First-principles data

According to r2SCAN with a full core hole, an O atom (neighbours Ga at 1.84 Å (which has 3 O), Zn at 1.95 Å (5 O), Zn at 1.98 Å (5 O); 2.53 Å from the defect) at an O vacancy (charge 0; the missing O was bonded to 1 In, 1 Ga and 2 Zn; nearest metals Ga at 1.5 Å, Zn at 1.7 Å, In at 2.3 Å, Zn at 2.6 Å and Zn at 3.3 Å) in amorphous InGaZnO4 (remark: such values missed their lab check; a learned potential made the glass) has a shift of the onset of the O K-edge absorption (relative to the same atom without the defect) of -0.20 eV and a shift of the centroid of the O K-edge absorption (relative to the same atom without the defect) of 0.12 eV.